When C on Si's site in β-Si3N4 [P63/m] (charge +1, spin 1/2, about Cs symmetry, nucleus: N with 3 Si at 1.73 to 1.75 Å, 2.77 Å from the atom with the most spin, mean of 2 alike) is calculated with DFT-HSE06, the isotropic ¹⁴N hyperfine coupling a is 6.51 MHz, the axial ¹⁴N hyperfine coupling b (A∥ = a + 2b) is 3.91 MHz, the quadrupole coupling eQVzz/h of ¹⁴N is -1.90 MHz, the field-gradient asymmetry η is 0.21, the net spin on the atom (in its Voronoi cell) is 0.067 electrons and the net s spin on the atom (in its PAW sphere) is 0.003 electrons.